DFT results

Compound  Space group  System  Method  Result
MnNi7  #225  -1.5% biaxial strain parallel to (001)  r2SCAN  density of states within about 0.2 eV of the Fermi energy 0.892 states/eV per atom; spin polarization near the Fermi level -68.80 %; highest spin moment of any atom 3.551 Bohr magnetons; E_strained − E_unstrained 4.093 meV/atom; average in-plane stress (tensile positive) -4.340 GPa
Zr4B2SnGe  #187  constrained to the Nb4B2SnGe lattice  r2SCAN  density of states within about 0.2 eV of the Fermi energy 0.380 states/eV per atom
δ-WN  P-6m2  +0.75% shear strain between [0001] and [1-100]  WC  density of states within about 0.2 eV of the Fermi energy 0.505 states/eV per atom; average electron speed at the Fermi level 7.203 10⁵ m/s
YScC  #10  +0.8% [010] uniaxial strain  AM05  density of states within about 0.2 eV of the Fermi energy 0.918 states/eV per atom; E_strained − E_unstrained 0.590 meV/atom; uniaxial stress (tension positive) 1.113 GPa
TiMoS4  #160  -  optB88-vdW  density of states within about 0.2 eV of the Fermi energy 0.331 states/eV per atom
CaCu2  #74  -  LDA  density of states within about 0.2 eV of the Fermi energy 0.377 states/eV per atom
Ti2HfMo2  #166  constrained to the Ti2TaMo2 lattice  r2SCAN  density of states within about 0.2 eV of the Fermi energy 1.101 states/eV per atom; intraband plasma frequency ωp (isotropic average) 4.111 eV; ħω_p,ab 3.571 eV; intraband plasma energy for polarisation parallel to the c axis 5.020 eV; direction-averaged ρλ 9.622 10⁻¹⁶ Ω m²; basal-plane ρλ 11.39 10⁻¹⁶ Ω m²
Mo4GaC2As  #187  constrained to the V4GaC2As lattice  LAK  density of states within about 0.2 eV of the Fermi energy 0.515 states/eV per atom
ZnSnAsSb  #160  -  revTPSS  density of states within about 0.2 eV of the Fermi energy 0.041 states/eV per atom
NbAgIn2  #123  -  LDA  density of states within about 0.2 eV of the Fermi energy 0.347 states/eV per atom; average electron speed at the Fermi level 4.894 10⁵ m/s
Mg2TaPt3  #123  -  optB86b-vdW  density of states within about 0.2 eV of the Fermi energy 0.422 states/eV per atom
HfAu3S4  #215  -  PBEsol  density of states within about 0.2 eV of the Fermi energy 0.864 states/eV per atom; shear modulus (VRH average) 14.19 GPa; Hill Young's modulus EH 36.87 GPa; c11 67.00 GPa; c12 12.40 GPa; c44 8.86 GPa